Simulation summary

r2SCAN+SOC gives monoclinic Hf$_2$RuAu$_6$ (C2/m, monoclinic) a density of states within about 0.2 eV of the Fermi energy of 0.346 states/eV per atom.